PET-OMat-S (machine-learned potential) gives the tetragonal Ti3CrRu4(1 1 0) surface (space group P4/mmm) (d_slab = 6.4 Å) a surface energy of 2.44 J/m2.

DFT-r2SCAN gives the (11-20) surface of Y4CuZn2Ga (space group R-3m) (12.4 Å film) a surface energy of 1.13 J/m2.

DFT-PBEsol predicts that the (0001) surface of Fe3Ni (space group R-3m) (4.8 Å film) has a surface energy of 2.87 J/m2.

DFT-PBEsol predicts that the orthorhombic BaZnIn4(1 1 0) surface (space group Cmcm) (d_slab = 4.5 Å) has a surface energy of 0.66 J/m2.

PET-MAD-S 1.6 (machine-learned potential) predicts that the rhombohedral Ra2AsI(11-20) surface (space group R-3m) (d_slab = 9.8 Å) has a surface energy of 0.47 J/m2.

DFT-PBEsol gives the orthorhombic Ca2LaIr(0 1 0) surface (space group Pnma) (d_slab = 4.8 Å) a surface energy of 0.62 J/m2.

DFT-HSE06 gives the hexagonal GaAl2As3(10-10) surface (space group P63mc) (d_slab = 10.4 Å) a surface energy of 0.68 J/m2.

AM05 gives the trigonal Cd3HgS2Te2(11-20) surface (space group P3m1) (d_slab = 10.9 Å) (remark: doubtful: it includes the strain energy of another functional's geometry) a surface energy of 0.15 J/m2.

DFT-HSE06 gives the (001) surface of Y5InTe4 (space group I4/m) (9.1 Å film) (remark: doubtful: it includes the strain energy of another functional's geometry) a surface energy of 0.51 J/m2.

DFT-r2SCAN predicts that the rhombohedral Pt2Sn5(10-11) surface (space group R-3m) (d_slab = 3.9 Å) has a surface energy of 0.59 J/m2.

DFT (LDA) gives the trigonal Ba2SnTe3(11-20) surface (space group P-3m1) (d_slab = 11.9 Å) (remark: doubtful: it includes the strain energy of another functional's geometry) a surface energy of 0.54 J/m2.

PET-OMat-S (machine-learned potential) gives the tetragonal Cd3SnSe4(1 0 0) surface (space group I-42m) (d_slab = 15.6 Å) a surface energy of 0.50 J/m2.

SevenNet-l3i5+D3(BJ) (machine-learned potential) predicts that the monoclinic Sr2Sc2O5(1 1 0) surface (space group C2/m) (d_slab = 7.7 Å) has a surface energy of 1.26 J/m2.

r2SCAN+rVV10 predicts that the orthorhombic Zr3SnN(1 0 0) surface (space group Cmcm) (d_slab = 5.1 Å) has a surface energy of 2.15 J/m2.

BLYP predicts that the tetragonal YScCu(1 1 0) surface (space group I4mm) (d_slab = 14.1 Å) (remark: doubtful: it includes the strain energy of another functional's geometry) has a surface energy of 0.73 J/m2.

BEEF-vdW gives the hexagonal CmCl3(10-10) surface (space group P63/m) (d_slab = 19.1 Å) (remark: doubtful: it includes the strain energy of another functional's geometry) a surface energy of 0.14 J/m2.